Calculated properties

crystal	symmetry	system	functional	remark	cell volume per atom [Å³ per atom]
orthorhombic La₂GaAl₂Sn	Imm2	-	PET-MAD-S 1.6 (machine-learned potential)	-	25.6
C6FI2N3O6	C2	-1% uniaxial strain along [001]	HSE06+D3	-	17.0
Heusler TiRu₂Ga	-	-	DFT-PBEsol	-	13.7
trigonal Zr₂Ni₁₂Si₇	P-3	-3.6% (11-20) biaxial strain	r2SCAN+rVV10	-	11.7
orthorhombic Nb₇In	Cmmm	P = 3 GPa	GAM	-	18.3
tetragonal Cd₄HgSe₅	I-4	-	DFT (r2SCAN)	-	29.1
orthorhombic Ni₄AgGa	Cmmm	-	DFT (r2SCAN)	-	12.0
orthorhombic TiNbRh₆In₄	Pmmm	-	SevenNet-l3i5 (machine-learned potential)	-	16.8
hexagonal YPd₂In₃	P6/mmm	-	DFT-PBEsol	-	20.7
hexagonal Ta₄SnC₂As	P-6m2	+0.8% (0001) biaxial strain	DFT (r2SCAN)	-	15.1
Pt2AuAl	P4/mmm	-	EAM (force field)	doubtful: it relaxed to a cell whose proportions differ from the given one's by over 8%	15.6
monoclinic KGaSiS₄	C2	-	SevenNet-l3i5 (machine-learned potential)	-	26.8